First-principles data

bare tetragonal SrTiO3(001), SrO-ended, etch step *OH + *OH → *O + H2O(g) (H2O forming from OH and a neighbouring OH; once the site has reacted with 2 HF), 1.21 nm² cell | r2SCAN+rVV10 (remark: not checked against measurements; a better way to the gas may need less) | energy change on desorption of the gaseous product 1.12 eV
wurtzite ZnO (P63mc), As on O's site, in its lowest form at each charge | HSE06 (remark: not checked against measurements) | (0/−1) thermodynamic transition level above the valence band edge 2.00 eV | pressure dependence of the (0/-1) level above E_V, d(E_T − E_V)/dP -1 meV/GPa | pressure coefficient of E_C − ε(0/-1) 17 meV/GPa; vs experiment: ZnO (P63mc): defect level above the valence band = 0.12 eV (for As, acceptor, activation energy)
wurtzite AlN with 6.25% Zn and 2.08% Mo on the cation sublattice, relaxed lattice parameters and positions (zero stress), one Al44Zn3MoN48 SQS, no configurational averaging | HSE06 | longitudinal acoustic velocity along c (open circuit) 10.27 km/s
non-crystalline HfO2 with 6.7 surface OH groups per square nanometer, C6H6 adsorbed, 1.19 nm² supercell | transition-state theory on r2SCAN+rVV10 (remark: not checked against measurements; one patch of a glass that a learned potential made) | Arrhenius activation energy E_a,des for desorption of the intact molecule, T = 250 °C 0.62 eV | log10 of the desorption prefactor of the molecularly adsorbed species in s⁻¹ at 250 °C 15.1 | log10 of the first-order rate constant for molecular desorption in s⁻¹ at 150 °C 7.7 | log10 of the first-order rate constant for molecular desorption in s⁻¹ at 250 °C 9.1 | log10 of the first-order rate constant for molecular desorption in s⁻¹ at 350 °C 10.1 | log10 of the first-order rate constant for molecular desorption in s⁻¹ at 450 °C 10.7
an adlayer of atomic Ru on Al-terminated RuAl(100), 1.07 nm² cell | RPBE//rev-vdW-DF2 (remark: not checked against measurements; at best metastable in rev-vdW-DF2) | ΔE_f per adsorbate at 22.3 nm^-2 vs. Ru(s), mean 0.40 eV
near-interfacial V_O in an amorphous HfO2/In2O3 bilayer, both layers amorphous, 2.6 Å into the amorphous In2O3 from interface 2, total charge 0, reaction: the O vacancy + H2 → 2 H on its cations | HSE06 + transition-state theory with a kT/h prefactor (remark: one path at one site in one model; may include a change elsewhere in the stack; not checked against measurements) | log10 of the reverse-reaction rate per second with zero-point vibrational energy correction, 125 °C -2.0 | log10 of the reverse-reaction rate per second with zero-point vibrational energy correction, 400 °C 4.3
Ru(0001): Zn(C2H5)(acac)* -> Zn(C2H5)* + acac*, acac: acetylacetonate | harmonic transition-state theory on rev-vdW-DF2 (remark: this method missed its lab check on barriers) | lg(k_fwd/s⁻¹) at 200 °C 11.6 | lg(k_fwd/s⁻¹) at 300 °C 11.8 | lg(k_fwd/s⁻¹) at 400 °C 12.0 | log10 of the backward rate constant in site⁻¹ s⁻¹ at 300 °C and unit coverages 10.1 | log10 of the reactive sticking coefficient at 300 °C 0.0
a 3-atom Pt cluster on bare WC(0001), ending in W, lowest form found, unreacted with the surface | RPBE (remark: the same calculation in r2SCAN+rVV10 missed its lab check) | average adatom–adatom binding energy per atom of the cluster, isolated-adatom reference (positive = attractive) 0.01 eV | ΔE for detaching one adatom to infinite separation on the surface 0.09 eV | E_form per atom (vs. bulk metal) -0.87 eV | cohesive energy per atom of the adsorbed cluster, including its bonding to the surface, vs. free atoms (positive = bound) 5.70 eV